DFT results

1. a shorted capacitor of polar (Pca21) ZrO2 (001) between IrAl(110) electrodes, 8 cation planes thick, CsCl-type IrAl strained to fit the film, abrupt single-domain model, polarization counted from cubic fluorite, polarized from bottom to top, with one O moved from the film's outermost layer into the electrode at the bottom interface, one per 80 Å², neutral cell: PBEsol on r2SCAN+rVV10 geometries (remark: the same calculation in r2SCAN+rVV10 missed its lab check; an electrode reconstructed) energy with that O displaced into the electrode, relative to leaving it in place 2.29 eV
2. orthorhombic (Pca2_1) Hf0.5Zr0.5O2(001) ferroelectric capacitor with Ta(110) electrodes at zero bias, 8 cation planes thick, ordered alloy, bcc Ta strained to fit the film, abrupt single-domain model, polarization counted from cubic fluorite, polarized from bottom to top, with one O moved from the film's outermost layer into the electrode at the top interface, one per 79 Å², neutral cell: RPBE on r2SCAN+rVV10 geometries (remark: the same calculation in r2SCAN+rVV10 missed its lab check) energy with that O displaced into the electrode, relative to leaving it in place 1.42 eV
3. short-circuited capacitor of orthorhombic Pca2_1 Hf0.5Zr0.5O2(001) with ZrN(001) electrodes, 8 cation planes thick, ordered alloy, rock-salt ZrN strained to fit the film, abrupt single-domain model, polarization counted from cubic fluorite, polarized from bottom to top, with one O moved from the film's outermost layer into the electrode at the bottom interface, one per 53 Å², neutral cell: LDA on r2SCAN+rVV10 geometries (remark: the same calculation in r2SCAN+rVV10 missed its lab check; the defect may be spread over several sites; includes a slide or shear of the stack; includes the electrode's rearranging) energy with that O displaced into the electrode, relative to leaving it in place 3.20 eV
4. short-circuited IrAl(110)/Hf0.5Zr0.5O2(001)/IrAl(110) capacitor with a ferroelectric Pca2_1 film, 8 cation planes thick, ordered alloy, CsCl-type IrAl strained to fit the film, abrupt single-domain model, polarization counted from cubic fluorite, polarized from bottom to top, with one O moved from the film's outermost layer into the electrode at the top interface, one per 79 Å², neutral cell: PBEsol on r2SCAN+rVV10 geometries (remark: the same calculation in r2SCAN+rVV10 missed its lab check; an electrode reconstructed; the defect may be spread over several sites) energy with that O displaced into the electrode, relative to leaving it in place 3.22 eV